With DFT-r2SCAN, we obtain for ZnHg2Se3 (P3m1) (external pressure of 2 GPa) a volume per atom of 26.2 A^3/atom.
With r2SCAN+D3(BJ), we obtain for La2YScO8 (Cm) (remark: doubtful) an electron effective mass m* of 2.10 m₀.
Calculations on Be2Zn3Se4Te (R3m) with DFT-r2SCAN yield a theoretical band gap of 2.07 eV.
Calculations on AlAuYLi (F-43m) with PET-OMat-S (machine-learned potential) yield a polycrystalline P-wave velocity of 4.342 km s⁻¹, a transverse wave speed c_T in a polycrystalline solid of 2.332 km s⁻¹ and a Debye temperature (elastic) of 292.0 K.
With r2SCAN+SOC, we obtain for Ru2LaSi2N (I4/mmm) an electronic density of states near the Fermi level (within about 0.2 eV) of 0.238 states/eV per atom.
With DFT-r2SCAN, we obtain for AuGeTe4 (C2/m) ((010)-plane biaxial strain: -1.2%) a minimum optical phonon frequency ω_min at the Γ point (imaginary modes negative) of -29.44 cm⁻¹.
With DFT-r2SCAN, we obtain for Al3Li2Sr (P6/mmm) an electronic density of states near the Fermi level (within about 0.2 eV) of 0.389 states/eV per atom.
With DFT-PBEsol, we obtain for ordered Mg2Si0.5Ge0.5O4 (F-43m) a static k value of 8.2.